[transition-state theory on r2SCAN+rVV10 (no better than guessing on published processes)] bare Mo(110) versus amorphous Si3N4 with 4.3 NH2 and 4.3 NH per nm², initial uptake of bis(ethylbenzene)molybdenum after the inhibitor acetic acid (100 Pa; a full layer wherever it stays), precursor at 10 Pa (remark: this method missed its lab check on sticking probabilities; first steps on ideal surfaces, not a film's selectivity; one patch of a glass that a learned potential made; the slab has a lower form; this approach missed its lab check on selectivity; uptake on Si3N4 is rough): log10 of the uptake rate ratio of Mo(110) to Si3N4 at 150 °C = 5.2